DFT results

At the HSE06 level, monoclinic Al$_4$Ba$_6$Lu$_2$O$_{15}$ (space group P2/c, no. 13) shows a calculated minimum direct band gap of 5.47 eV and a bandgap calculated with spin–orbit coupling (SOC) of 5.46 eV.

At the r2SCAN+rVV10 level, cubic PbPtTl (space group F$\bar{4}$3m, no. 216) shows a heat of formation of -0.17 eV per atom.

According to HSE06, monoclinic In$_3$S$_8$SiTl$_3$ (space group Cc, no. 9) (carriers: holes) has a smallest eigenvalue of the HSE06 hole effective mass tensor of 0.64 m_0, a largest principal hole effective mass (HSE06) of 1.84 m_0, an assured DOS mass m$_d$* for holes from HSE06 of 0.88 m_0, a N$_v$*K* for holes (HSE06) of 1.3, an assured N$_v$*K* for holes (HSE06) of 1.1 and a smallest HSE06 direct gap between the top two valence bands near the band edge of 0.07 eV.

According to r2SCAN+rVV10, hexagonal ordered NaSe$_{0.5}$S$_{0.5}$ (space group P$\bar{6}$m2, no. 187) has a volume of 23.0 Å^3/atom.

According to r2SCAN, rhombohedral O$_2$SnV (space group R$\bar{3}$m, no. 166) (remark: the magnetic order is undecided) has a largest local moment of 1.50 Bohr magnetons, a spontaneous magnetization of 0.00 T, a modulus of the electron spin polarization P(E$_F$) of 0.00 % and an E(lowest non-FM order) − E(FM) of -2 meV per magnetic atom.

At the r2SCAN level, tetragonal BePd$_2$ (space group I4/mmm, no. 139) shows a crystallographic density D$_x$ of 9.92 g/cm3, an energy above the convex hull of competing phases of -16 meV per atom, a cohesion energy of 4.50 eV per atom and a DOS(E$_F$) of 0.30 per eV per atom.

At the RPBE level, trigonal InMg$_6$Ni$_3$Sb$_3$Te$_6$Zn$_2$(0001) surface (space group P3m1, no. 156) shows a RPBE-calculated hydrogen adsorption energy ΔE_H* of 0.12 eV.

According to HSE06+D3, monoclinic ClH$_{32}$I$_7$N$_8$O$_{32}$ (space group C2, no. 5) has a calculated bandgap of 4.10 eV.

At the HSE06 level, orthorhombic GaLaO$_3$ shows a calculated bandgap of 5.42 eV. Measurements on GaLaO3 (Pnma) find a band gap of 4.4 eV (orthorhombic perovskite).

According to HSE06, orthorhombic Mg$_{30}$Se$_{32}$Sn (space group Amm2, no. 38) has a calculated bandgap of 1.10 eV.

According to r2SCAN, Li9WN5 (space group I-4) has a heat of formation of -0.77 eV per atom.

According to r2SCAN+rVV10, tetragonal S$_4$SiTl$_2$Zn (space group I$\bar{4}$, no. 82) has a magnetic moment per atom of 0.00 μB/atom.